| formula | space group | functional | ΔE_f [eV atom⁻¹] | experiment |
|---|---|---|---|---|
| Mg9Si5 | P63/m | r2SCAN | -0.13 | - |
| Mg4Hg11MnSe16 | I-42m | r²SCAN+rVV10 | -0.56 | - |
| Ti2VO4 | Imma | r²SCAN+U | -2.79 | - |
| Rb2HgSiSe4 | I-42m | r2SCAN | -0.91 | - |
| Bi24RuTe23Se24 | Cm | r²SCAN+rVV10 | -0.24 | - |
| SiSeS | Ima2 | r²SCAN+D4 | -0.62 | - |
| wurtzite-derived beryllium silicon nitride | - | HSE06 | -1.31 | - |
| Mo2C | P-31m | r2SCAN | -0.11 | Mo2C (phase not stated): formation enthalpy = -11 kcal/mol (298 K, combustion calorimetry) |
| Ag4Si | I4/m | r2SCAN | 0.17 | - |
| Cd2ZnTe2Se | Imm2 | HSE06 | -0.64 | - |
| AgZnGaSe3 | C222 | r²SCAN+rVV10 | -0.59 | - |
| Zr3Ga5 | Cmcm | r2SCAN | -0.67 | - |